formula & space group & method & result \\
\hline
Rb2VF6 & I4/mmm & DFT (r2SCAN) & G 8 GPa; elastic modulus (E) 22 GPa \\
InCu$_{2}$BS$_{4}$ & I$\bar{4}$ & DFT (r2SCAN) & magnetic moment 0.00 μB/atom \\
Y3CoAl3 & Cmcm & DFT (r2SCAN) & mass density 4.32 g cm⁻³; signed distance to the hull of all other phases (positive above) 83 meV per atom; cohesive energy of the solid 4.34 eV/atom; density of states at the Fermi level 0.48 per eV per atom \\
K2NiH5 & P4/mmm & DFT (r2SCAN) & V/N 14.3 Å³ per atom \\